Calculated properties

DFT-r2SCAN run on cubic gallium phosphide, Rh substitutional on Ga finished: shortest Rh–P separation, defect charge +2 = 2.29 angstrom, displacement of Rh from the lattice site in charge state +2 = 0.08 angstrom, shortest Rh–P separation, defect charge +1 = 2.29 angstrom, displacement of Rh from the lattice site in charge state +1 = 0.03 angstrom, shortest Rh–P separation, defect charge 0 = 2.27 angstrom, displacement of Rh from the lattice site in charge state 0 = 0.21 angstrom